Simulation summary

- IrAl₃ (P6₃/mmc), (0001) cleavage, Na3As-type structure, cut between atomic planes 1.24 Å apart, with Al outermost on both sides: DFT (r2SCAN) (remark: r2SCAN probably overstates the clean faces' magnetism) unrelaxed separation energy at an opening displacement of 0.15 Å 0.112 J/m², unrelaxed separation energy at an opening displacement of 0.3 Å 0.371 J/m², unrelaxed separation energy at an opening displacement of 0.45 Å 0.703 J/m², unrelaxed separation energy at an opening displacement of 0.56 Å 0.966 J/m², unrelaxed separation energy at an opening displacement of 0.6 Å 1.063 J/m², unrelaxed separation energy at an opening displacement of 0.8 Å 1.528 J/m²
- CoSi₂ (Fm3̄m), (111) cleavage with Nb replacing Co atoms at the fracture plane, fluorite-type structure, 2.05 Nb per nm² or 1 per 4 primitive cells of the plane, neutral cell, cut between atomic planes 1.53 Å apart, with Si outermost on both sides: DFT (r2SCAN) unrelaxed separation energy at an opening displacement of 0.25 Å 0.379 J/m², unrelaxed separation energy at an opening displacement of 0.45 Å 0.935 J/m², unrelaxed separation energy at an opening displacement of 0.65 Å 1.493 J/m², unrelaxed separation energy at an opening displacement of 0.9 Å 2.069 J/m², unrelaxed separation energy at an opening displacement of 1.4 Å 2.758 J/m², unrelaxed separation energy at an opening displacement of 2.2 Å 3.123 J/m²
- BaTiO₃ (P4mm), (110) cleavage, tetragonal perovskite structure, a cut that shares one atomic plane's atoms between the two sides, with O outermost on both sides: DFT (r2SCAN) (remark: in r2SCAN the structure is unstable, or nearly so, even before it's strained; this cut was chosen for its relaxed work, and a flat one may break fewer bonds) unrelaxed separation energy at an opening displacement of 0.15 Å 0.131 J/m², unrelaxed separation energy at an opening displacement of 0.3 Å 0.443 J/m², unrelaxed separation energy at an opening displacement of 0.45 Å 0.845 J/m², unrelaxed separation energy at an opening displacement of 0.55 Å 1.132 J/m², unrelaxed separation energy at an opening displacement of 0.6 Å 1.277 J/m², unrelaxed separation energy at an opening displacement of 0.8 Å 1.837 J/m²
- Ir (Fm3̄m), (210) cleavage, cut between atomic planes 0.86 Å apart: DFT (r2SCAN) unrelaxed separation energy at an opening displacement of 0.15 Å 0.208 J/m², unrelaxed separation energy at an opening displacement of 0.3 Å 0.693 J/m², unrelaxed separation energy at an opening displacement of 0.45 Å 1.290 J/m², unrelaxed separation energy at an opening displacement of 0.5 Å 1.497 J/m², unrelaxed separation energy at an opening displacement of 0.6 Å 1.909 J/m², unrelaxed separation energy at an opening displacement of 0.8 Å 2.696 J/m²
- Mo₂C (Pbcn), (001) cleavage, ζ-Fe2N-type structure, axes a < c < b, a cut that shares one atomic plane's atoms between the two sides, with C outermost on both sides: DFT (r2SCAN) (remark: this cut was chosen for its relaxed work, and a flat one may break fewer bonds) unrelaxed separation energy at an opening displacement of 0.15 Å 0.203 J/m², unrelaxed separation energy at an opening displacement of 0.3 Å 0.705 J/m², unrelaxed separation energy at an opening displacement of 0.45 Å 1.376 J/m², unrelaxed separation energy at an opening displacement of 0.6 Å 2.122 J/m², unrelaxed separation energy at an opening displacement of 0.8 Å 3.124 J/m², unrelaxed separation energy at an opening displacement of 1.05 Å 4.257 J/m²
- SiC (P6₃mc), (0001) cleavage, wurtzite structure, cut between atomic planes 1.90 Å apart, with Si outermost on one side and C on the other: DFT (r2SCAN) (remark: may depend on the slab's thickness) energy per unit area to pull the two halves far apart without relaxation 7.577 J/m²
- BP (F4̄3m), (110) cleavage, cut between atomic planes 1.60 Å apart, with B and P outermost on both sides: DFT (r2SCAN) unrelaxed separation energy at an opening displacement of 1.4 Å 4.851 J/m², unrelaxed separation energy at an opening displacement of 1.9 Å 5.558 J/m², unrelaxed separation energy at an opening displacement of 2.6 Å 5.884 J/m², unrelaxed separation energy at an opening displacement of 3.6 Å 5.992 J/m², energy per unit area to pull the two halves far apart without relaxation 6.021 J/m²